Computed values

amorphous form of InGaZnO$_{4}$, Ga atom (bonded to 4 O; 2.59 Å from the defect) at interstitial H (charge -1; as H on metal; nearest metals In at 1.9 Å, In at 2.2 Å, Ga at 2.6 Å, Ga at 2.6 Å and Zn at 2.8 Å)
functional: r²SCAN
remark: not checked against measurements; a learned potential made the glass; usually not the lowest form at this charge; without the cell's charged background, about 0.2 eV higher per unit of positive charge; with the core hole its sign may differ
initial-state ΔBE(Ga 1s) vs. the Ga mean in the defect-free film: 0.33 eV
Ga 1s binding energy shift in the initial-state approximation, relative to the same atom without the defect: -0.06 eV